formula & case & method & remark & result \\
\hline
the gas-phase ligand exchange SiH2Cl2 + AlI3 → SiH2ClI + AlClI2 & - & PBE0-D3(BJ)//ωB97X-D3(BJ) & not checked against measurements & activation enthalpy at 298 K (from separated reactants, singlet path) 30.7 kJ/mol \\
gas-phase reaction Se(OEt)2 → SeH(OEt) + MeCHO & - & ωB97M(2)//PBE0-D3(BJ) & not checked against measurements & activation enthalpy at 298 K (one step) 191.7 kJ/mol \\
gas-phase reaction TeI2 + H2O → TeI(OH) + HI & - & CCSD(T)//PBE0-D3(BJ) & not checked against measurements; the barrier from the reactants' complex may be much higher & activation enthalpy at 298 K (one step, from separated reactants) 150.4 kJ/mol \\
the gas-phase reaction ZrCp2Me2 + NH3 → ZrCpMe2(NH2) + CpH & - & r2SCAN-D4//PBE0-D3(BJ) & not checked against measurements; the barrier from the reactants' complex may be much higher & activation enthalpy at 298 K (one step, from separated reactants) 131.8 kJ/mol \\
homogeneous gas reaction in which IrCl(CO)3 oxidatively adds SiH4 to afford IrH(SiH3)Cl(CO)3 & - & CCSD(T)//ωB97X-D3(BJ) & the same calculation in ωB97M-V missed its lab check on activation energies; its basis overbinds saddles with such heavy atoms, so the barrier is probably too low & activation enthalpy at 298 K (from separated reactants, singlet path) 14.8 kJ/mol \\
the gas-phase reaction In(acac)3 + HF → InF(acac)2 + Hacac & acac: acetylacetonato & ωB97M-V//PBE0-D3(BJ) & not checked against measurements; the saddle lies below the separated products; the barrier from the reactants' complex may be much higher & activation enthalpy at 298 K (one step, from separated reactants) 7.5 kJ/mol; Gibbs energy of activation at 298 K and 1 bar (one step, from separated reactants) 52 kJ/mol; Gibbs energy of activation at 500 K and 1 bar (one step, from separated reactants) 84 kJ/mol; Gibbs energy of activation at 700 K and 1 bar (one step, from separated reactants) 116 kJ/mol \\
gas-phase abstraction Ru(EtCp)2 + H → Ru(cyclo[C(CH2CH2)CHCHCHCH])(EtCp) + H2 & - & ωB97M-V//ωB97X-D3(BJ) & this method missed its lab check on activation energies & activation enthalpy at 298 K (from separated reactants, doublet path) 35.4 kJ/mol \\
the gas-phase reaction GeH3(iBu) → GeH2 + isobutane & - & CCSD(T)//PBE0-D3(BJ) & the same calculation in ωB97M-V missed its lab check & activation enthalpy at 298 K (one step) 238.0 kJ/mol \\
gas-phase reaction CH3CH2SH + Si(OCH3)(OSiH3)3 → Si(OH)(OSiH3)3 + CH3CH2SCH3 & second reactant: a molecular model of a methoxy group; surface modeled: silica & r2SCAN-D4//ωB97X-D3(BJ) & not checked against measurements & activation enthalpy at 298 K (from separated reactants, singlet path) 242.8 kJ/mol \\
gas-phase reaction TeF2 + NH3 → TeF(NH2) + HF & - & CCSD(T)//PBE0-D3(BJ) & not checked against measurements; the barrier from the reactants' complex may be much higher & activation enthalpy at 298 K (one step, from separated reactants) 63.1 kJ/mol \\
gas-phase reaction ZnMe2 + HF → ZnMeF + CH4 & - & ωB97M-V//PBE0-D3(BJ) & not checked against measurements; the barrier from the reactants' complex may be much higher & activation enthalpy at 298 K (one step, from separated reactants) 35.5 kJ/mol; Gibbs energy of activation at 298 K and 1 bar (one step, from separated reactants) 71 kJ/mol; Gibbs energy of activation at 500 K and 1 bar (one step, from separated reactants) 97 kJ/mol; Gibbs energy of activation at 700 K and 1 bar (one step, from separated reactants) 122 kJ/mol \\
homogeneous gas reaction in which ScBr3 and SiH2Cl2 swap ligands to yield ScBr2Cl and SiH2BrCl & - & r2SCAN-D4//ωB97X-D3(BJ) & not checked against measurements & activation enthalpy at 298 K (from separated reactants, singlet path) 8.7 kJ/mol \\
gas-phase ligand exchange Pt(CH3)2(cod) + BH3 → PtH(CH3)(cod) + BH2CH3 & cod: 1,5-cyclooctadiene & PW6B95-D3(BJ)//ωB97X-D3(BJ) & not checked against measurements & activation enthalpy at 298 K (from separated reactants, singlet path) -17.9 kJ/mol \\
the gas-phase reaction Hf(CH3O)3Cp + SiH3OH → Hf(OSiH3)(CH3O)3 + CpH & second reactant: a molecular model of a lone silanol, in its smallest model; surface modeled: silica & r2SCAN-D4//ωB97X-D3(BJ) & not checked against measurements & activation enthalpy at 298 K (from separated reactants, singlet path) 23.3 kJ/mol \\
the gas-phase reaction Pb(OEt)2 → Pb(OH)(OEt) + C2H4 & - & PBE0-D3(BJ) & not checked against measurements & activation enthalpy at 298 K (one step) 242.3 kJ/mol; activation entropy at 298 K and 1 bar (one step) 4 J/(mol K) \\
H + Al(CH3)2Cl → H2 + Al(CH2)(CH3)Cl (abstraction, gas phase) & - & CCSD(T)//ωB97X-D3(BJ) & the same calculation in ωB97M-V missed its lab check on activation energies & activation enthalpy at 298 K (from separated reactants, doublet path) 31.5 kJ/mol \\